We ran ωB97M-V/SMD//B3LYP-D4 with no outer waters on [SiO(C2H3NO2)(OH)2]2- in aqueous media (tetrahedral, singlet, ligand bound by 1 O on N; ligand, in any protonation state: acetohydroxamate) and found that its IAO partial charge of Si is 1.83 e, its intrinsic atomic orbital charge on the acetohydroxamate ligand is -1.45 e, its IAO charge on the oxo ligand is -1.24 e, its average intrinsic atomic orbital (IAO) charge per OH ligand is -0.57 e and its most positive IAO partial charge among the hydrogen atoms is 0.407 e.
We ran ωB97M-V/SMD//B3LYP-D4 with no outer waters on [SiF2(OH)3]- (solvent: water) (trigonal bipyramidal, singlet) and found that its IAO partial charge of Si is 1.95 e, its average IAO charge per F ligand is -0.67 e, its average intrinsic atomic orbital (IAO) charge per OH ligand is -0.54 e and its most positive IAO partial charge among the hydrogen atoms is 0.401 e.
We ran ωB97M-V/SMD//B3LYP-D4 with no outer waters on [Si(C2H3O2)(OH)4]- (solvent: water) (trigonal bipyramidal, singlet, ligand bound by 1 carboxyl O; ligand, in any protonation state: acetate) and found that its IAO partial charge of Si is 1.86 e, its intrinsic atomic orbital charge on the acetate ligand is -0.63 e, its average intrinsic atomic orbital (IAO) charge per OH ligand is -0.56 e and its most positive IAO partial charge among the hydrogen atoms is 0.401 e.